W(110)-(2×1)-O (θ = 1/2, 3-fold hollow sites), C atom (in C3H9Si; bonded to 3 H and Si; one of 3 alike) of reacted SiMe3Cl (split into C3H9Si (on O) and Cl (on W)), adsorbed at an areal density of 0.88/nm² | RPBE ΔSCF on r²SCAN+rVV10 geometries (remark: not checked against measurements; other products may be lower) | C 1s core-level shift relative to C bonded to 3 H and Si in gas-phase SiMe3Cl (adsorbate-free surface's work function added): -1.01 eV
pristine monoclinic HfO$_{2}$($\bar{1}$11), C atom (bonded to 3 H and C; 2.1 Å above the adsorbate-free surface's top heavy atom; one of 2 alike) of intact adsorbed SiH3(NiPr2), adsorbed at an areal density of 0.76/nm² | HSE06 ΔSCF on r²SCAN+rVV10 geometries (remark: not checked against measurements; at best metastable, as a reacted form is lower) | C 1s core-level shift (CLS) from the line of C with bonds to 3 H and to C in gas-phase SiH$_{3}$(NiPr$_{2}$): -0.31 eV
α-cristobalite SiO2(101) with 4.9 single silanols per nm², C atom (in C8H17CoN2; bonded to 2 N and C) of the adsorbed product of the step O-H* + Co(iPr-amd)2 → O-Co(iPr-amd)* + HiPr-amd (iPr-amd = N,N'-diisopropylacetamidinato), coverage 0.61 per nm² | HSE06 ΔSCF on r²SCAN+rVV10 geometries (remark: not checked against measurements; the product may have lower forms; less sure, as electrons probably drifted into a level that the hole pulls down) | ΔE$_{B}$(C 1s) relative to C bound to 4 H in CH$_{4}$(g): 1.39 eV
a-Al$_{2}$O$_{3}$ with OH coverage of 7.2 nm⁻², C atom (bonded to H and 2 N; one of 2 alike) of intact adsorbed 1,2,4-triazole, adsorbed at an areal density of 0.90/nm² | r²SCAN ΔSCF on r²SCAN+rVV10 geometries (remark: not checked against measurements; one small patch, and a learned potential made the glass; the surface is metastable, as it has a lower form; less sure, as electrons probably drifted into a level that the hole pulls down) | core-level C 1s binding-energy shift (relative to C bonded to H and 2 N in gaseous triazole, a mean over 2 such atoms): -0.34 eV | final-state (screening) part of the C 1s shift (relative to C bonded to H and 2 N in gaseous triazole, a mean over 2 such atoms): -1.03 eV
Ru(0001) with a quarter monolayer of atomic oxygen adsorbed at hcp hollows in a (2×2) arrangement, C atom (bonded to H and 2 C; one of 4 alike) of intact adsorbed benzotriazole, adsorbed at an areal density of 0.99/nm² | RPBE ΔSCF on r²SCAN+rVV10 geometries (remark: not checked against measurements) | core-level C 1s binding-energy shift (relative to C bonded to H and 2 C in gaseous benzotriazole, a mean over 4 such atoms, after adding the adsorbate-free surface's work function): -1.54 eV
distorted cubic TaN(100) without adsorbates, C atom (bonded to H and 2 C, and to Ta of the surface) of intact adsorbed Pt(MeCp)Me3, adsorbed at an areal density of 0.65/nm² | PBEsol ΔSCF on r²SCAN+rVV10 geometries (remark: not checked against measurements; the thin slab distorts; the surface is metastable, as it has a lower form; partly dissociated, with a bond stretched by over 18%; the slab is probably too thin, so it may be 0.4 eV off) | core-level C 1s binding-energy shift (relative to C bonded to H, 2 C and Pt in gaseous Pt(MeCp)Me3, 1.41, 1.43 and 2.33 Å from its heavy neighbours, after adding the adsorbate-free surface's work function): -2.70 eV
(0001) face of beta-Si$_{3}$N$_{4}$ bearing 6.0 NH$_{2}$ and 6.0 NH species per square nanometre, C atom (in C8H21N3Ta; bonded to N and 3 C) of the adsorbed product of the step N-Ta(NtBu)(NEt2)2* + NH3 → N-Ta(NtBu)(NH2)(NEt2)* + HNEt2 (earlier: Ta(NtBu)(NEt2)3 binds at N-H and loses NEt2 as HNEt2), adsorbed at an areal density of 0.67/nm² | HSE06 ΔSCF on r²SCAN+rVV10 geometries (remark: not checked against measurements; the product may have lower forms) | core-level C 1s binding-energy shift (relative to C bonded to N and 3 C in gaseous Ta(NtBu)(NEt2)3): -0.65 eV